DFT results

Compound & Space group & Method & Remark & Bulk modulus K [GPa] & experiment \\
\hline
Li$_{2}$NaPb & Fm-3m & PBEsol & - & 24 & - \\
AlN & P6$_{3}$/mmc & PBE+D3 & - & 248 & AlN (wurtzite, P63mc): bulk modulus = 209 GPa (ultrasonics) \\
NRuTa & P4/nmm & PET-OMat-S (machine-learned potential) & - & 285 & - \\
CoMoSi & F-43m & PET-OMat-S (machine-learned potential) & - & 177 & - \\
As$_{5}$In$_{6}$Sb & Pm & PET-MAD-S 1.6 (machine-learned potential) & - & 53 & - \\
inverse perovskite OPbSr$_{3}$ & - & optB88-vdW & - & 46 & - \\
AuKO$_{6}$Se & P312 & SevenNet-0 (machine-learned potential) & - & 52 & - \\
fluorite-type PtGa2 & Fm-3m & optB86b-vdW & - & 118 & - \\
BeCd$_{4}$Se$_{2}$Te$_{4}$Zn & P3m1 & PET-OMAD-S (machine-learned potential) & - & 46 & - \\
CdMnO$_{2}$ & R3m & MACE-MPA-0 (machine-learned potential) & not the ground state & 91 & - \\
GeIr$_{3}$Si$_{3}$Ti & Pm & SevenNet-0 (machine-learned potential) & doubtful: it relaxed to a cell whose proportions differ from the given one's by over 8% & 104 & - \\
α-GeTe & R3m & LDA & - & 45 & bulk modulus = 49.9 GPa \\